First-principles data

Ag2ZnSnTe4 (I-4) was studied in r2SCAN+rVV10, where its hole mass (in the ab plane) equals 0.48 m_e and its hole mass (along c) equals 0.34 m_e.
CuCrF5 (C2/c) was studied in r2SCAN+U, where its hole mass (along c) equals 2.8 m_e and its hole mass (along b) equals 3.2 m_e.
Within r2SCAN+U, AgZnNi2F8 (C2/m) is found to have a hole mass (along b) of 10 m_e, a hole mass (at 2° from c) of 15 m_e and a hole mass (at 2° from the normal to the bc plane) of 35 m_e.
SrCaNBr (R3m) was studied in DFT-r2SCAN, where its hole mass (in the ab plane) equals 8.9 m_e and its hole mass (along c) equals 34 m_e.